| formula | system | theory | remark | Zn IAO charge (ground state) [e] |
|---|---|---|---|---|
| HfO2 on In3GaZn2O8 (both amorphous) | Zn atom (bonded to 3 O at 1.97 to 2.15 Å and 1 Ga at 2.48 Å; 1.6 Å from the defect's centre; 1.3 Å into the amorphous In3GaZn2O8 from the interface) at an O vacancy (charge 0; 0.5 Å into the amorphous In3GaZn2O8 from the interface) in a stack | HSE06 | one small model of the interface | 1.36 |